Simulation summary

Task: estimate the PBEsol result for Nb (Fddd) (at a pressure of 3 GPa).
Answer: longest Nb–neighbour distance in the first coordination sphere 2.984 Å and volume strain ε_V -1.619 %

Task: estimate the r2SCAN result for Mo2NbSi6 (C222) ((001)-plane biaxial strain: +2%).
Answer: longest Nb–neighbour distance in the first coordination sphere 2.776 Å and relative change in the (001) interplanar spacing -0.865 %

Q: What does r2SCAN give for NbMoSi4 (C2/m) (at 4.5 GPa)?
A: The longest Nb–neighbour distance in the first coordination sphere is 2.654 Å and the volume strain ε_V is -2.168 %.

Q: What does r2SCAN give for MoNb4Ta (Cmmm) (uniaxially strained by -2% along [100])?
A: The longest Nb–neighbour distance in the first coordination sphere is 3.356 Å and the mean ε_trans is 0.760 %.

Q: What does r2SCAN give for Ta2NbSi (Ama2)?
A: The longest Nb–neighbour distance in the first coordination sphere is 3.149 Å.

Task: estimate the r2SCAN result for MoNbW8 (P-1).
Answer: longest Nb–neighbour distance in the first coordination sphere 2.763 Å

Task: estimate the r2SCAN result for Ru2MoNb3 (Cmmm) ((001)-plane biaxial strain: -1.5%).
Answer: longest Nb–neighbour distance in the first coordination sphere 3.230 Å and relative change in the (001) interplanar spacing 1.471 %

Q: What does r2SCAN give for Ni6CuNb (Cmmm)?
A: The longest Nb–neighbour distance in the first coordination sphere is 2.552 Å.